Computed values

| formula | space group | theory | remark | result |
|---|---|---|---|---|
| Ba7Zr8O24 | Pm-3m, No. 221 | r2SCAN | the magnetic order is undecided | largest atomic moment 0.11 μB; magnetisation 0.04 T; size of the spin polarisation at Fermi level 84 %; lead of parallel spins over the best other order 2 meV per magnetic atom |
| NaLa2CoO6 | P2_1/c, No. 14 | r2SCAN | the magnetic order is undecided | largest atomic moment 1.42 μB; magnetisation 0.00 T; lead of parallel spins over the best other order 0.0 meV per magnetic atom |
| NaMn3Ti2Ta2O12 | P-1, No. 2 | r2SCAN | the magnetic order is undecided | largest atomic moment 4.10 μB; magnetisation 0.21 T; size of the spin polarisation at Fermi level 87 %; lead of parallel spins over the best other order -3 meV per magnetic atom |
| V2Mo3O12 | C2/c, No. 15 | r2SCAN+U | - | largest atomic moment 0.96 μB; magnetisation 0.00 T; lead of parallel spins over the best other order -14 meV per magnetic atom |
| 1T-VS2 | P-3m1 | r2SCAN | the magnetic order is undecided | largest atomic moment 1.06 μB; magnetisation 0.21 T; size of the spin polarisation at Fermi level 85 %; lead of parallel spins over the best other order 1.7 meV per magnetic atom |
| Pr8CoV3O16(AsO4)4 | I-42m, No. 121 | r2SCAN | 4f moments left out | largest atomic moment 2.38 μB; magnetisation 0.07 T |
| Ru9Al7 | Pm-3m, No. 221 | PBEsol | - | largest atomic moment 0.96 μB; magnetisation 0.00 T; size of the spin polarisation at Fermi level 0.00 %; lead of parallel spins over the best other order -39 meV per magnetic atom |
| ScCoSi | P-62m, No. 189 | r2SCAN | the magnetic order is undecided | largest atomic moment 1.36 μB; magnetisation 0.09 T; size of the spin polarisation at Fermi level 26 %; lead of parallel spins over the best other order -20 meV per magnetic atom |
| La2Ni3 | R-3m, No. 166 | r2SCAN | - | largest atomic moment 0.29 μB; magnetisation 0.17 T; size of the spin polarisation at Fermi level 36 % |
| CsSr5N10 | P4/mmm, No. 123 | r2SCAN+rVV10 | - | largest atomic moment 0.26 μB; magnetisation 0.05 T; size of the spin polarisation at Fermi level 50 % |
| Ni16Si7PoO32 | P-43m, No. 215 | r2SCAN+U | - | largest atomic moment 1.71 μB; magnetisation 0.00 T; lead of parallel spins over the best other order -2.7 meV per magnetic atom |
| TiTlPb | Fddd, No. 70 | r2SCAN | the magnetic order is undecided | largest atomic moment 0.79 μB; magnetisation 0.00 T; size of the spin polarisation at Fermi level 0.00 %; lead of parallel spins over the best other order -2.3 meV per magnetic atom |
| V2Mo3Te10 | C2/m, No. 12 | r2SCAN+D4 | - | largest atomic moment 1.06 μB; magnetisation 0.00 T; size of the spin polarisation at Fermi level 0.00 % |
| CeBiHf6Si8O32 | Cm | r2SCAN | the magnetic order is undecided | largest atomic moment 0.15 μB; magnetisation 0.02 T; lead of parallel spins over the best other order 0.0 meV per magnetic atom |
| ScZr2As | P4_2/n, No. 86 | r2SCAN | - | largest atomic moment 0.23 μB; magnetisation 0.00 T; size of the spin polarisation at Fermi level 0.00 %; lead of parallel spins over the best other order -6 meV per magnetic atom |
| MnIn(PO4)2 | P-1, No. 2 | r2SCAN+U | the magnetic order is undecided | largest atomic moment 3.31 μB; magnetisation 0.34 T; lead of parallel spins over the best other order -0.2 meV per magnetic atom |